Calculated properties

[r2SCAN+rVV10, harmonic] KAgSe [Cmcm], element: Ag: RMS displacement of Ag along one axis at 298 K (r2SCAN) = 0.176 Å